* Ni5Al in P-62m, No. 189: LDA magnetic moment per atom 0.1 μ_B/atom
* (100) LaFeSn3 surface in I4mm, No. 107, film 4.7 angstroms in thickness: r2SCAN magnetic moment per atom 0.6 μ_B/atom
* Co3Ga2Ge2 in Immm: PBEsol average DOS within approximately ±0.2 eV of the Fermi level 0.546 states/eV per atom
* ordered Ge3.5Si1.5C2 in Cm, No. 8, neutral vacancy on the C sublattice (V_{C}) (site 3 of 4), 42-atom supercell, referenced to the pure elements: HSE06 (remark: doubtful: it includes the strain energy of another functional's geometry) ΔEf 0.7 eV
* La2Y2Lu2O9 in P-3m1, No. 164: HSE06 theoretical max. energy gap near EF 5.405 eV, theoretical HOMO-LUMO gap 5.405 eV
* CaLaCuTe3 in Cmcm, No. 63, Hg on the Cu site (Hg_{Cu}), 1 out of 6: HSE06 theoretical max. energy gap near EF 1.229 eV, theoretical HOMO-LUMO gap 0.000 eV
* Ti2Cr2C3N in R-3m, neutral C vacancy (next to 6 Cr), 32-atom cell: PBEsol+DMFT maximum long-time d-shell magnetic moment in the paramagnetic phase 0.993 Bohr magnetons, largest instantaneous d-shell moment m_inst 2.101 Bohr magnetons
* Ti3GaC in P4/mbm, (100) surface, 11.6 Å film: LDA (remark: doubtful: it includes the strain energy of another functional's geometry) specific surface energy 2.6 J/m2
* Ba4SrGaAl5 in P-6m2, neutral Al vacancy (6-fold site), 33-atom cell, from the pure elements: BEEF-vdW (remark: doubtful: it includes the strain energy of another functional's geometry) ΔEf 1.5 eV
* (110) Rh2CoAl surface in Fm-3m, No. 225, film 4.2 angstroms in thickness: HSE06 magnetic moment per atom 0.8 μ_B/atom
* Sr4P2ClBr in P2/m: v2-sregTM (remark: doubtful) me* 0.47 m₀
* Zr4CoGa in P4/mcc, No. 124: PBEsol average DOS within approximately ±0.4 eV of the Fermi level 1.258 states/eV per atom
* RuIr2Co2, (0001) thin film, thickness t ≈ 10 Å (ordered-cell indices), Cu substitution at the outermost Ir sites: r2SCAN average DOS within approximately ±0.2 eV of the Fermi level 0.939 states/eV per atom, spin polarisation near the Fermi level -16.96 %, highest spin magnetic moment among all atomic sites 1.984 Bohr magnetons
* 2H-barium nickelate, Sc on the Ba site (Sc_{Ba}), 1 out of 6: r²SCAN+rVV10 (remark: doubtful: it includes the strain energy of another functional's geometry) substitution energy E_sub 0.3 eV
* Hf8C3N2 in C2/m, No. 12, B on the C site (B_{C}) (site 2 of 2), 1 out of 6: PBEsol average DOS within approximately ±0.4 eV of the Fermi level 0.379 states/eV per atom
* InAl2NP2 in Imm2, No. 44, Sn on the In site (Sn_{In}), 1 out of 5: HSE06 (remark: doubtful: the moment doesn't fit the electron count, so bands are partly filled on this k-mesh) theoretical max. energy gap near EF 0.760 eV, theoretical HOMO-LUMO gap 0.000 eV, net spin magnetization integrated over the cell 0.750 Bohr magnetons, highest spin magnetic moment among all atomic sites 0.103 Bohr magnetons
* SrLaCu2Sb2 in P-3m1, No. 164: PBEsol heat of formation -0.8 eV/atom
* V2W3C2N3 in P3m1, No. 156: GAM average DOS within approximately ±0.4 eV of the Fermi level 0.270 states/eV per atom
* HfSnS4 in C2/c, sheet, 2 layers: HSE06+D3 me* 0.43 m₀
* Ag2PdSn in P-6m2, No. 187, Li on the Pd site (Li_{Pd}), 1 out of 9: r²SCAN+SOC (remark: doubtful) average DOS within approximately ±0.4 eV of the Fermi level 0.428 states/eV per atom
* cubic Hf3N4 in I-43d: rev-vdW-DF2 theoretical max. energy gap near EF 1.004 eV, theoretical HOMO-LUMO gap 1.004 eV; vs measured: band gap 1.8 eV (cubic (c-Hf3N4))
* (110) Ta2Ir2AlSb surface in I-42d, No. 122, film 8.6 angstroms in thickness: HSE06 (remark: doubtful: it includes the strain energy of another functional's geometry) specific surface energy 2.5 J/m2
* Zn5HgS6 in P1, No. 1: HSE06+D3(BJ) theoretical electronic band gap 2.0 eV
* Pd7Sn4Pb4 in Pm: PET-MAD-S 1.6 (machine-learned potential) transverse wave speed cT in a polycrystalline solid 1.543 km/s, Debye temperature from elastic constants 186.6 K
* (110) TiPdCuIn surface in F-43m, No. 216, film 4.4 angstroms in thickness: HSE06 average DOS within approximately ±0.2 eV of the Fermi level 0.549 states/eV per atom
* Ca3V2O8 (calcium orthovanadate) in C2/m, No. 12, Co on the vanadium site (Co_{V}), 1 out of 8: GAM net spin magnetization integrated over the cell 3.999 Bohr magnetons, highest spin magnetic moment among all atomic sites 2.308 Bohr magnetons
* Ba2Cu3VS6 in C2/c, P substituting for S (4-fold site), 1 in 12: PBEsol substitution energy E_sub 1.3 eV
* (11-20) KZnP surface in P63/mmc, No. 194, film 6.1 angstroms in thickness: PBEsol EA 2.9 eV
* (101) RhCo surface in P4/mmm, No. 123, film 10.5 angstroms in thickness: BEEF-vdW average DOS within approximately ±0.2 eV of the Fermi level 1.426 states/eV per atom, spin polarisation near the Fermi level -41.22 %, highest spin magnetic moment among all atomic sites 1.997 Bohr magnetons
* Al2CO (aluminum monoxycarbide) in I-42d, No. 122, (110) facet, film 9.4 angstroms in thickness: r2SCAN theoretical lowest direct bandgap 1.844 eV
* HfNb2AlC2 in P63/mmc, No. 194: N12 average DOS within approximately ±0.4 eV of the Fermi level 0.323 states/eV per atom
* Sr5InAl8 in R-3m, No. 166, neutral In-on-Sr antisite defect (In_{Sr}) (18-fold site), 28-atom supercell, referenced to the pure elements: PBEsol ΔEf 1.2 eV